Calculated properties

Calculations on the first transition state in the aqueous cleavage of the Ge-H bond of GeH2(SiH3)-H (a cluster model of SiGe) by NH2O⁻ (3 further explicit waters, etchant at 1 mol/L, associative path; at this point: Ge-O forms) with ωB97M-V/SMD//B3LYP-D4 yield a Ge-H Wiberg bond order (bond to the leaving group) of 0.85, a charge of the central Ge in Knizia's intrinsic atomic orbital scheme of 0.27 e, an IAO atomic charge on the departing H atom of -0.19 e and a forming-bond Ge–O Wiberg index of 0.14.